WP2 in Cmc21 | DFT-r2SCAN | net magnetization 0.00 μ_B/atom
FeNi8Ga3 in P4/mmm, point defect H(i) | DFT-r2SCAN | E_bind (single H interstitial) 0.41 eV | effective volume of one added hydrogen atom 1.8 Å^3 | change in the cell's net magnetic moment due to a single hydrogen interstitial -0.93 Bohr magnetons | decrease in total magnetic moment on adding one H atom 0.93 Bohr magnetons
Hf3Pd4As4 in Pm | DFT-r2SCAN | net magnetization 0.00 μ_B/atom
BaPbS4 in I4, (110) surface | DFT-r2SCAN | surface energy σ 0.49 J/m2